Computed values

## K<sub>4</sub>Na<sub>4</sub>O<sub>2</sub>I<sub>3</sub>Cl (Amm2)
LDA results
electron band mass: 0.32 mₑ

## BaSrPb<sub>2</sub>O<sub>6</sub> (Imm2)
LDA results
electron band mass: 0.43 mₑ

## W<sub>2</sub>SSe<sub>3</sub> (P2/m), atomically thin sheet, 2L
PBE results
remark: doubtful
electron band mass: 0.55 mₑ

## YSc<sub>2</sub>Al<sub>2</sub>N<sub>5</sub> (C2/m)
LDA results
electron band mass: 0.30 mₑ

## Mg<sub>3</sub>ZnSi<sub>4</sub>N<sub>8</sub> (P1)
r2SCAN results
electron band mass: 0.36 mₑ

## Sn<sub>2</sub>GeSeTe<sub>2</sub> (P3m1)
GLLB-SC results
electron band mass: 0.31 mₑ

## gallium(II) sulfide (R-3m), atomically thin sheet, 2L
PBE+D4 results
electron band mass: 0.20 mₑ

## Pb<sub>4</sub>HfZrTi<sub>2</sub>O<sub>12</sub> (Imm2)
r2SCAN results
remark: doubtful
electron band mass: 1.20 mₑ

## Na<sub>4</sub>MgTe<sub>2</sub>Br<sub>2</sub> (I4/mmm)
LDA results
electron band mass: 0.34 mₑ

## Cu4OSe (P-43m)
r2SCAN+rVV10 results
electron band mass: 0.51 mₑ

## PtSe<sub>2</sub>O<sub>5</sub> (C2/c)
rVV10 results
electron band mass: 1.64 mₑ

## SnGeS<sub>2</sub>Se<sub>2</sub> (Pm)
vdW-DF-cx results
remark: doubtful: the gap is so narrow that the bands may be inverted
electron band mass: 0.39 mₑ

## InGaS2 (P63mc), sheet, 3 layers
r2SCAN+D4 results
electron band mass: 0.22 mₑ

## WAsBr (P63mc)
optB88-vdW results
electron band mass: 0.50 mₑ

## Bi<sub>2</sub>Sb<sub>4</sub>Se<sub>6</sub>Te<sub>3</sub> (C2/m), atomically thin sheet, 1 monolayer
PBEsol+D3(BJ) results
electron band mass: 0.10 mₑ

## α-magnesium chloride (R-3m), atomically thin sheet, 1 monolayer
WC results
electron band mass: 0.39 mₑ

## Mg<sub>2</sub>SiGeO<sub>6</sub> (Cm)
PBEsol results
electron band mass: 0.37 mₑ

## Ga4TeSSe2 (P3m1)
LDA (VWN) results
electron band mass: 0.09 mₑ

## aluminum monoselenide (C2/m), atomically thin sheet, 1 monolayer
LDA results
electron band mass: 0.32 mₑ

## Sc<sub>3</sub>In<sub>2</sub>N<sub>5</sub> (C2/m)
PBE results
electron band mass: 0.49 mₑ

## Sc<sub>2</sub>InAlN<sub>4</sub> (C2/m)
PBE results
remark: doubtful
electron band mass: 0.63 mₑ

## Ti2GeO6 (C2)
PBEsol results
remark: doubtful
electron band mass: 1.82 mₑ

## HfGeSi<sub>4</sub>N<sub>8</sub> (P1)
PBE results
electron band mass: 0.68 mₑ

## AsPV<sub>2</sub>O<sub>8</sub> (Amm2)
LDA+U results
electron band mass: 2.59 mₑ